Computed values

Crystal  Space group  System  Method  Surface energy [J/m²]
Au2Ga2Sn  P63/mmc  (10-10) surface  r²SCAN  0.72